Calculated properties

amorphous indium gallium zinc oxide with an atomic ratio of In:Ga:Zn = 3:1:1, O atom (bonded to 3 In; to 4 In without the defect; 3.25 Å from the defect) at an O vacancy holding two H (charge +2; as one H on metal and a hydroxyl; the missing O was bonded to 4 In; nearest metals In at 2.1 Å, In at 2.5 Å, In at 2.6 Å, In at 3.1 Å and In at 3.7 Å); DFT-r2SCAN (remark: not checked against measurements; a learned potential made the glass; without the cell's charged background, about 0.2 eV higher per unit of positive charge; with the core hole its sign may differ); initial-state O 1s core-level shift (CLS) from the mean O binding energy in the defect-free film: -0.49 eV; O 1s binding energy shift without final-state effects, relative to the same atom in the absence of the defect: -0.38 eV
amorphous indium-zinc oxide (1:5 In:Zn), O atom (bonded to 4 Zn; 3.06 Å from the defect) at an O vacancy (charge +2; the missing O was bonded to 4 Zn; nearest metals Zn at 2.0 Å, Zn at 2.1 Å, Zn at 2.3 Å, Zn at 2.5 Å and Zn at 3.3 Å); DFT-r2SCAN (remark: not checked against measurements; a learned potential made the glass; includes a lasting rearrangement of the glass; without the cell's charged background, about 0.2 eV higher per unit of positive charge; with the core hole its sign may differ); initial-state O 1s core-level shift (CLS) from the mean O binding energy in the defect-free film: 0.31 eV; O 1s binding energy shift without final-state effects, relative to the same atom in the absence of the defect: 0.15 eV